First-principles data

CaLa5In3 (P-62m), (10-10) surface, ending in La2In over CaLaIn by DFT (r2SCAN) -> mean of the two principal surface stresses (tension positive) 1.1 N/m
K3Cd2SbO6 (C2/m), nitrogen on the oxygen site, 4i position, fractional coordinates 0.27, 0, 0.69 by DD-RSH-CAM -> (+/0) CTL above the VBM 2.24 eV, (+/0) CTL below the CBM 2.66 eV, (0/-) CTL above the VBM 3.35 eV, (0/-) CTL below the CBM 1.56 eV